Calculated properties

[r2SCAN on HSE06 geometries] monoclinic HfO2 in P21/c, vacancy of Hf, charge +1, spin 1/2, about C1 symmetry, nucleus: Hf with 7 O at 2.02 to 2.24 Å, 4.22 Å from the atom with the most spin (remark: a lower, rearranged state exists; the state is in doubt; the isotropic part lacks core polarization): isotropic ¹⁷⁷Hf hyperfine coupling a = 30.5 MHz, axial ¹⁷⁷Hf hyperfine coupling b (A∥ = a + 2b) = 5.11 MHz